DFT results

When Sc substituting for Ga in cubic gallium arsenide (neutral defects at 1e20 cm⁻³) is calculated with PBEsol (partly with r2SCAN force constants) + T-matrix and Boltzmann transport (remark: the same calculation in r2SCAN missed its lab check; from a small supercell, whose images affect the defect strongly), the average defect scattering rate of 0.5 THz phonons from the force-constant difference alone is 0.13 ns⁻¹, the average defect scattering rate of 1 THz phonons from the force-constant difference alone is 3.4 ns⁻¹, the average defect scattering rate of 1.5 THz phonons from the force-constant difference alone is 75 ns⁻¹, the average defect scattering rate of 2 THz phonons from the force-constant difference alone is 85 ns⁻¹, the average defect scattering rate of 3 THz phonons from the force-constant difference alone is 40 ns⁻¹ and the average defect scattering rate of 4 THz phonons from the force-constant difference alone is 3.6 ns⁻¹. When W on C's site in 3C-SiC (space group F-43m) (charge +2, W relaxed off the site, no free-carrier scattering, 1e20 defects/cm³) is calculated with r2SCAN + T-matrix and Boltzmann transport (remark: this method missed its lab check on dopants that give free carriers; the defect's scattering is probably a little low), the average defect scattering rate of 2 THz phonons from the force-constant difference alone is 0.28 ns⁻¹, the average defect scattering rate of 3 THz phonons from the force-constant difference alone is 1.6 ns⁻¹, the average defect scattering rate of 4 THz phonons from the force-constant difference alone is 6.5 ns⁻¹, the average defect scattering rate of 6 THz phonons from the force-constant difference alone is 110 ns⁻¹, the average defect scattering rate of 8 THz phonons from the force-constant difference alone is 190 ns⁻¹ and the average defect scattering rate of 12 THz phonons from the force-constant difference alone is 130 ns⁻¹. When Li on a lattice site in alpha-germanium (q = -3, Li relaxed into a vacancy–Li_i-like complex, phonon–electron scattering omitted, n_def = 1 × 10^20 cm^-3) is calculated with PBEsol (partly with r2SCAN force constants) + T-matrix and Boltzmann transport (remark: the same calculation in r2SCAN missed its lab check on dopants that give free carriers; rough, as its electronic state depends on the k-points; the host's gap nearly or wholly closes in this functional; rough, as a distortion around the defect is nearly unstable; the force constants are rough; sensitive to a small gap between the defect's levels), the average defect scattering rate of 0.5 THz phonons from the force-constant difference alone is 0.50 ns⁻¹, the average defect scattering rate of 1 THz phonons from the force-constant difference alone is 20 ns⁻¹, the average defect scattering rate of 1.5 THz phonons from the force-constant difference alone is 120 ns⁻¹, the average defect scattering rate of 2 THz phonons from the force-constant difference alone is 100 ns⁻¹, the average defect scattering rate of 3 THz phonons from the force-constant difference alone is 110 ns⁻¹ and the average defect scattering rate of 4 THz phonons from the force-constant difference alone is 150 ns⁻¹. We ran PBEsol (partly with r2SCAN force constants) + T-matrix and Boltzmann transport on Zr substituting for Al in wurtzite aluminum nitride (space group P6₃mc, hexagonal) (1×10²⁰ cm⁻³ of defects in the +1 charge state, neglecting phonon-carrier scattering) (remark: the same calculation in r2SCAN missed its lab check on dopants that give free carriers; the defect's scattering is probably a little low) and found that its average defect scattering rate of 2 THz phonons from the force-constant difference alone is 0.58 ns⁻¹, its average defect scattering rate of 3 THz phonons from the force-constant difference alone is 3.4 ns⁻¹, its average defect scattering rate of 4 THz phonons from the force-constant difference alone is 14 ns⁻¹, its average defect scattering rate of 6 THz phonons from the force-constant difference alone is 91 ns⁻¹, its average defect scattering rate of 8 THz phonons from the force-constant difference alone is 51 ns⁻¹ and its average defect scattering rate of 12 THz phonons from the force-constant difference alone is 24 ns⁻¹. We ran HSE06 (partly with r2SCAN force constants) + T-matrix and Boltzmann transport on Gd substituting for Al in alpha-alumina (neutral defects at 1e20 cm⁻³) (remark: the same calculation in r2SCAN missed its lab check) and found that its average defect scattering rate of 2 THz phonons from the force-constant difference alone is 0.84 ns⁻¹, its average defect scattering rate of 3 THz phonons from the force-constant difference alone is 5.0 ns⁻¹, its average defect scattering rate of 4 THz phonons from the force-constant difference alone is 23 ns⁻¹, its average defect scattering rate of 6 THz phonons from the force-constant difference alone is 180 ns⁻¹, its average defect scattering rate of 8 THz phonons from the force-constant difference alone is 170 ns⁻¹ and its average defect scattering rate of 12 THz phonons from the force-constant difference alone is 170 ns⁻¹. We ran HSE06 (partly with r2SCAN force constants) + T-matrix and Boltzmann transport on S on Si's site in diamond cubic Si (space group Fd-3m) (charge +2, no free-carrier scattering, 1e20 defects/cm³) (remark: the same calculation in r2SCAN missed its lab check on dopants that give free carriers; from a small supercell, whose images affect the defect strongly) and found that its average defect scattering rate of 1 THz phonons from the force-constant difference alone is 0.026 ns⁻¹, its average defect scattering rate of 1.5 THz phonons from the force-constant difference alone is 0.14 ns⁻¹, its average defect scattering rate of 2 THz phonons from the force-constant difference alone is 0.50 ns⁻¹, its average defect scattering rate of 3 THz phonons from the force-constant difference alone is 3.6 ns⁻¹, its average defect scattering rate of 4 THz phonons from the force-constant difference alone is 29 ns⁻¹ and its average defect scattering rate of 6 THz phonons from the force-constant difference alone is 32 ns⁻¹. When Ga substituting for In in cubic indium oxide (1 × 10²⁰ cm⁻³ neutral defects on S₆ indium sites) is calculated with HSE06 (partly with r2SCAN force constants) + T-matrix and Boltzmann transport (remark: the same calculation in r2SCAN missed its lab check), the average defect scattering rate of 0.5 THz phonons from the force-constant difference alone is 0.0020 ns⁻¹, the average defect scattering rate of 1 THz phonons from the force-constant difference alone is 0.033 ns⁻¹, the average defect scattering rate of 1.5 THz phonons from the force-constant difference alone is 0.19 ns⁻¹, the average defect scattering rate of 2 THz phonons from the force-constant difference alone is 0.71 ns⁻¹, the average defect scattering rate of 3 THz phonons from the force-constant difference alone is 6.8 ns⁻¹ and the average defect scattering rate of 4 THz phonons from the force-constant difference alone is 12 ns⁻¹. When C substituting for Si in zinc-blende GeSi (space group F4̄3m, cubic) (ordered structure, neutral charge state, defect concentration 1×10²⁰ cm⁻³) is calculated with r2SCAN + T-matrix and Boltzmann transport (remark: this method missed its lab check; the real, disordered material conducts heat much less well), the average defect scattering rate of 0.5 THz phonons from the force-constant difference alone is 0.0010 ns⁻¹, the average defect scattering rate of 1 THz phonons from the force-constant difference alone is 0.023 ns⁻¹, the average defect scattering rate of 1.5 THz phonons from the force-constant difference alone is 0.18 ns⁻¹, the average defect scattering rate of 2 THz phonons from the force-constant difference alone is 1.0 ns⁻¹, the average defect scattering rate of 3 THz phonons from the force-constant difference alone is 22 ns⁻¹ and the average defect scattering rate of 4 THz phonons from the force-constant difference alone is 56 ns⁻¹. When interstitial O in cubic BAs (space group F-43m) (neutral, 1e20 defects/cm³) is calculated with HSE06 (partly with r2SCAN force constants) + T-matrix and Boltzmann transport (remark: the same calculation in r2SCAN missed its lab check; from a small supercell, whose images affect the defect strongly; rough, as an atom is too loosely held to be harmonic), the average defect scattering rate of 1.5 THz phonons from the force-constant difference alone is 0.064 ns⁻¹, the average defect scattering rate of 2 THz phonons from the force-constant difference alone is 1.3 ns⁻¹, the average defect scattering rate of 3 THz phonons from the force-constant difference alone is 13 ns⁻¹, the average defect scattering rate of 4 THz phonons from the force-constant difference alone is 21 ns⁻¹, the average defect scattering rate of 6 THz phonons from the force-constant difference alone is 38 ns⁻¹ and the average defect scattering rate of 8 THz phonons from the force-constant difference alone is 32 ns⁻¹. When Ta substituting for In in ZnInGaO₄ (indium gallium zinc oxide) (space group R3m, rhombohedral) (ordered model, q = +2, n_def = 1×10²⁰ cm⁻³, without phonon-carrier scattering) is calculated with HSE06 (partly with r2SCAN force constants) + T-matrix and Boltzmann transport (remark: the same calculation in r2SCAN missed its lab check on dopants that give free carriers; the defect's scattering is probably a little low; the real, disordered material conducts heat much less well), the average defect scattering rate of 0.5 THz phonons from the force-constant difference alone is 0.014 ns⁻¹, the average defect scattering rate of 1 THz phonons from the force-constant difference alone is 0.20 ns⁻¹, the average defect scattering rate of 1.5 THz phonons from the force-constant difference alone is 1.3 ns⁻¹, the average defect scattering rate of 2 THz phonons from the force-constant difference alone is 32 ns⁻¹, the average defect scattering rate of 3 THz phonons from the force-constant difference alone is 59 ns⁻¹ and the average defect scattering rate of 4 THz phonons from the force-constant difference alone is 80 ns⁻¹. We ran HSE06 (partly with r2SCAN force constants) + T-matrix and Boltzmann transport on Sb on Ga's site in β-Ga2O3 (space group C2/m) (octahedral Ga site, charge +2, no free-carrier scattering, 1e20 defects/cm³) (remark: the same calculation in r2SCAN missed its lab check on dopants that give free carriers; the defect's scattering is probably a little low; the longest shear waves are probably too slow) and found that its average defect scattering rate of 1 THz phonons from the force-constant difference alone is 0.13 ns⁻¹. When Sb substituting for Zn in wurtzite zinc oxide (1×10²⁰ cm⁻³ of defects in the +1 charge state, neglecting phonon-carrier scattering) is calculated with r2SCAN + T-matrix and Boltzmann transport (remark: this method missed its lab check on dopants that give free carriers; the defect's scattering is probably a little low), the average defect scattering rate of 1.5 THz phonons from the force-constant difference alone is 99 ns⁻¹, the average defect scattering rate of 2 THz phonons from the force-constant difference alone is 160 ns⁻¹, the average defect scattering rate of 3 THz phonons from the force-constant difference alone is 53 ns⁻¹ and the average defect scattering rate of 4 THz phonons from the force-constant difference alone is 45 ns⁻¹.